diantimony triselenide (space group P21/m) / HISS / calculated band gap 0.71 eV [expt.: Sb2Se3 (orthorhombic, Pnma): band gap 1.2 eV]
Pd4Ag(001) (space group Immm), t_film = 20.8 Å / DFT-r2SCAN / calculated band gap 0.00 eV
Ti7AlO12 (space group P1) / DFT-PBEsol / calculated band gap 0.00 eV
ordered In0.5Ga0.5Se (space group Pmm2), nanosheet, 2-layer slab / rVV10 / calculated band gap 0.80 eV